* bare W(110) as against amorphous SiO2 with 4.1 × 10¹⁴ OH/cm², initial uptake of methoxo(methyl)bis(methylcyclopentadienyl)hafnium after the inhibitor bis(dimethylamino)dimethylsilane (100 Pa; a full layer wherever it stays), 10 Pa precursor partial pressure: transition-state theory on r2SCAN+rVV10 (no better than guessing on published processes) (remark: this method missed its lab check on sticking probabilities; first steps on ideal surfaces, not a film's selectivity; one patch of a glass that a learned potential made; the reference surface relaxed to a lower form; the slab has a lower form; this approach missed its lab check on selectivity; uptake on SiO2 may be too high; uptake on W(110) may be too high) log10 of the uptake rate on W(110) over that on SiO2 (150 °C) 1.8, log10 of the uptake rate on W(110) over that on SiO2 (250 °C) 1.0, log10 of the uptake rate on W(110) over that on SiO2 (350 °C) 0.5